Calculated properties

With r²SCAN+rVV10, we obtain for NpBr3Cl (space group Pmma, No. 51) a size of the spin moment per neptunium atom with spin-orbit interaction included of 2.73 Bohr magnetons.
With r²SCAN+rVV10, we obtain for Sr2RhIr intermetallic (space group Cm, No. 8) a size of the spin moment per rhodium atom with spin-orbit interaction included of 0.59 Bohr magnetons and a size of the spin moment per iridium atom with spin-orbit interaction included of 0.54 Bohr magnetons.